With Boltzmann equation in PET-MAD, on a structure that the potential relaxed and DFT didn't, we obtain for monoclinic Tl₂Pt₃Sb₂O₁₂ (C2/m) (temperature: 300) a relative coherence contribution to the lattice thermal conductivity at 300 K (BTE, machine-learned potential) of 3.00 %, a 4-phonon scattering normalised by total scattering for heat-transporting modes at 300 K (phonon Boltzmann equation, MLFF) of 12.0 %, a κ-weighted median phonon MFP (MLIP, BTE, 300 K) of 188.7 nm, a κ_lat (a axis, 300 K, MLIP-BTE) of 70.02 W/m·K, a lattice thermal conductivity κb at 300 K from BTE calculations with an ML potential of 59.78 W/m·K and a c-axis lattice thermal conductivity at 300 K from the Boltzmann transport equation with a machine-learned potential of 1.80 W/m·K.

With r²SCAN+rVV10, we obtain for Ba2SnSbO6 (Fm-3m) a bulk elastic modulus of 153 GPa.

Calculations on tetragonal In₂AlSb₃ (I4̄m2) with r²SCAN+rVV10 yield a mass density of 5.26 g cm⁻³, a signed distance to the hull of all other phases (positive above) of 9 meV atom⁻¹ and a cohesive energy Ec of 3.09 eV per atom.

With DFT-HSE06, we obtain for orthorhombic CsSn₂GeSb₃ (Pnma) a calculated energy band gap of 0.6 eV.

With r²SCAN+U, we obtain for triclinic aluminum vanadate (P1̄) a G of 60 GPa and an elastic modulus of 155 GPa.

Calculations on the (10-10) surface of Cu2InGaO4 (P-3m1) with r²SCAN+rVV10 yield an IP of 5.0 eV.

Calculations on tetragonal Ca₄VO₅ (I4/m) (temperature: 300) with r²SCAN+U (remark: without scattering by spins) yield a largest principal value of the r2SCAN+U BTE lattice thermal conductivity tensor at 300 K of 17.46 W/m·K, a directionally averaged isotopically pure lattice thermal conductivity κ_lat at 300 K from the Boltzmann transport equation with r²SCAN+U of 17.33 W/m·K, a BTE-calculated LTC along the a axis at 300 K using r2SCAN+U of 16.95 W/m·K, a κ_lat,b (300 K, BTE, r²SCAN+U) of 16.95 W/m·K and a κph ∥ c (300 K, BTE, r2SCAN with Hubbard U) of 17.46 W/m·K.

Calculations on the (103) surface of NiAl9 (P4/mmm) (no spin) with DFT-r2SCAN yield a WF of 4.1 eV.

With r²SCAN+rVV10, we obtain for the (1̄12) triclinic Ag₂NOF₇ surface (P1) an E_surf of 0.2 J m⁻².

With r²SCAN, Reuss's bound at 300 K, we obtain for orthorhombic Er₂SiO₄Se (Pbcm) a r2SCAN Reuss-averaged bulk modulus at 300 K of 117.6 GPa.

Calculations on FeRuP8 (P-1) with DFT-r2SCAN yield a V/N of 15 Å³ per atom.

Calculations on orthorhombic YSnSi (Cmcm) (element: Sn) with r²SCAN, harmonic yield a r2SCAN wavenumber of the lowest Γ-point optical phonon (negative when imaginary) of 57 cm^-1, an ω_max(Γ) (r2SCAN, no LO-TO splitting) of 363 cm^-1, a lowest r2SCAN vibrational frequency among modes that double the unit cell (negative for an imaginary mode) of 41 cm^-1, a r²SCAN minimum phonon frequency (negative if imaginary, otherwise set to 0) of 0 cm^-1, a maximum phonon frequency (r2SCAN) of 363 cm^-1 and a r²SCAN mean phonon frequency of 165 cm^-1.